{"compound": "MnNbSe4", "space_group": "P2/m", "method": "r²SCAN+rVV10", "average QTAIM charge of Mn [e]": 1.15, "average QTAIM charge of Nb [e]": 1.73, "average QTAIM charge of Se [e]": -0.72}
{"compound": "Zn2Ge3O8", "space_group": "P4_332", "method": "r²SCAN", "average QTAIM charge of Zn [e]": 1.37, "average QTAIM charge of Ge [e]": 2.54, "average QTAIM charge of O [e]": -1.29}
{"compound": "Ti2ZrSb", "space_group": "Cmcm", "method": "r²SCAN", "average QTAIM charge of Zr [e]": 1.19, "average QTAIM charge of Ti [e]": 0.36, "average QTAIM charge of Sb [e]": -1.92}
{"compound": "Mn2Sc2Ge2C", "space_group": "I4/mmm", "method": "r²SCAN", "average QTAIM charge of Sc [e]": 1.56, "average QTAIM charge of Mn [e]": 0.79, "average QTAIM charge of Ge [e]": -1.49, "average QTAIM charge of C [e]": -1.71}
{"compound": "Co2NdGe2", "space_group": "I4/mmm", "method": "r²SCAN", "average QTAIM charge of Nd [e]": 1.57, "average QTAIM charge of Co [e]": -0.24, "average QTAIM charge of Ge [e]": -0.54}
{"compound": "URhTlSe3", "space_group": "Cmcm", "method": "r²SCAN+rVV10", "average QTAIM charge of Tl [e]": 0.60, "average QTAIM charge of Rh [e]": -0.16, "average QTAIM charge of U [e]": 1.81, "average QTAIM charge of Se [e]": -0.75}
{"compound": "CsCrN6H18Cl4O8", "space_group": "R-3", "method": "r²SCAN+U+rVV10", "average QTAIM charge of Cs [e]": 0.92, "average QTAIM charge of Cr [e]": 1.79, "average QTAIM charge of O [e]": -1.07, "average QTAIM charge of N [e]": -1.21, "average QTAIM charge of H [e]": 0.44, "average QTAIM charge of Cl [e]": 1.28}
{"compound": "RhZnGa", "space_group": "C2/m", "method": "r²SCAN", "average QTAIM charge of Rh [e]": -0.73, "average QTAIM charge of Zn [e]": 0.27, "average QTAIM charge of Ga [e]": 0.46}